DFT results

At the r2SCAN level, Na2Ga2O2SSe (space group Pm) shows a cell parameter a of 5.647 angstrom, a lattice constant b of 3.734 angstrom and a unit cell dimension c of 7.252 angstrom.